Computed values

Formula & Case & Method & Remark & Work function after adsorption [eV] \\
\hline
Ru(0001), with a quarter layer of O in hcp hollows (2×2) & intact adsorbed imidazole, coverage 0.99 per nm² & r²SCAN on r²SCAN+rVV10 geometries & - & 3.43 \\
Ir(111) with one fcc-bound O atom per four top-layer Ir atoms (2×2 periodicity) & intact adsorbed dicobalt hexacarbonyl tert-butylacetylene, coverage 0.98 per nm² & r²SCAN on r²SCAN+rVV10 geometries & at best metastable, as a reacted form is lower & 4.77 \\
clean (111) surface of copper & intact adsorbed HfF4, coverage 1.14 per nm² & r²SCAN on r²SCAN+rVV10 geometries & - & 5.69 \\
clean (110) surface of molybdenum & reacted AlHMe2 (split into CH3Al (on Mo), H (on Mo) and CH3 (on Mo)), coverage 0.89 per nm² & r²SCAN on r²SCAN+rVV10 geometries & other products may be lower & 4.38 \\
clean (111) surface of rhodium & reacted ZnMe2 (split into CH3Zn (on Rh) and CH3 (on Rh)), coverage 1.01 per nm² & r²SCAN on r²SCAN+rVV10 geometries & other products may be lower & 4.86 \\
bare TiN (100) substrate & reacted NF3 (split into N (on N and Ti) and 3 × F (on Ti)), coverage 0.86 per nm² & r²SCAN on r²SCAN+rVV10 geometries & other products may be lower & 4.54 \\
bare RuAl (110) substrate & intact adsorbed NH, coverage 1.00 per nm² & r²SCAN on r²SCAN+rVV10 geometries & - & 4.52 \\
clean (110) surface of tungsten & intact adsorbed EtSH, coverage 0.88 per nm² & r²SCAN on r²SCAN+rVV10 geometries & at best metastable, as a reacted form is lower & 3.92 \\
(111)-oriented CoSi$_2$ with a bare surface ending in the atomic planes Si, Co, Si & intact adsorbed O3, coverage 0.91 per nm² & r²SCAN on r²SCAN+rVV10 geometries & at best metastable, as a reacted form is lower & 5.31 \\
bare, unpassivated NiSi(010) (space group No. 62, Pnma setting, b shortest) & intact adsorbed trisilylamine, coverage 0.89 per nm² & r²SCAN on r²SCAN+rVV10 geometries & the thin slab distorts; the surface is metastable, as it has a lower form; partly dissociated, with a bond stretched by over 18%; at best metastable, as a reacted form is lower & 4.16 \\
clean C54-TiSi$_2$(001) & intact adsorbed HfCl4, coverage 0.64 per nm² & r²SCAN on r²SCAN+rVV10 geometries & the thin slab distorts; the surface is metastable, as it has a lower form; partly dissociated, with a bond stretched by over 18% & 4.51 \\